With r²SCAN, we obtain for tetragonal WSi2 (I4/mmm) a surface energy of the lowest termination of the easiest face of 2.45 J/m².
With r²SCAN, we obtain for ScZr11 (P6/mmm, #191) a surface energy of the lowest termination of the easiest face of 1.56 J/m² and a work function of the lowest termination of the easiest face of 3.17 eV.
With r²SCAN, we obtain for Sc2RuTl (P4/mmm, #123) a surface energy of the lowest termination of the easiest face of 0.92 J/m² and a work function of the lowest termination of the easiest face of 3.85 eV.
With r²SCAN, we obtain for La4SeS2 (R-3m, #166) a surface energy of the lowest termination of the easiest face of 0.65 J/m² and a work function of the lowest termination of the easiest face of 3.29 eV.
Calculations on lautite (CuAsS) with r²SCAN yield a surface energy of the lowest termination of the easiest face of 0.41 J/m² and a work function of the lowest termination of the easiest face of 4.90 eV.
With r²SCAN+rVV10, we obtain for Fe2Co13 (P-1, #2) a surface energy of the lowest termination of the easiest face of 2.99 J/m² and a work function of the lowest termination of the easiest face of 4.78 eV.
Calculations on Ce3GaN (Pm-3m, #221) with r²SCAN yield a surface energy of the lowest termination of the easiest face of 0.70 J/m² and a work function of the lowest termination of the easiest face of 2.36 eV.
With r²SCAN, we obtain for Y2AsS (Pnma, #62) a surface energy of the lowest termination of the easiest face of 0.92 J/m² and a work function of the lowest termination of the easiest face of 3.37 eV.
Calculations on Sc4SiSe3 (I4/mmm, #139) with r²SCAN yield a surface energy of the lowest termination of the easiest face of 0.62 J/m² and a work function of the lowest termination of the easiest face of 3.26 eV.
With r²SCAN, we obtain for Ta4Nb5W2 (P-1) a surface energy of the lowest termination of the easiest face of 2.45 J/m² and a work function of the lowest termination of the easiest face of 3.86 eV.
With r²SCAN+rVV10, we obtain for CuNb2Te4 (P2_1/m, #11) a surface energy of the lowest termination of the easiest face of 0.33 J/m² and a work function of the lowest termination of the easiest face of 5.20 eV.
With r²SCAN, we obtain for Pd3Te4 (C2/m, #12) a surface energy of the lowest termination of the easiest face of 0.23 J/m² and a work function of the lowest termination of the easiest face of 4.75 eV.
With r²SCAN, we obtain for CaNi5 (P6/mmm, #191) a surface energy of the lowest termination of the easiest face of 1.10 J/m².
Calculations on Zr3O (R-3c) with r²SCAN yield a surface energy of the lowest termination of the easiest face of 1.79 J/m².
With r²SCAN, we obtain for Sc2Ni2Sn (P4/mbm, #127) a surface energy of the lowest termination of the easiest face of 1.19 J/m² and a work function of the lowest termination of the easiest face of 3.51 eV.
With r²SCAN, we obtain for Y4C3 (I-43d) a surface energy of the lowest termination of the easiest face of 1.29 J/m².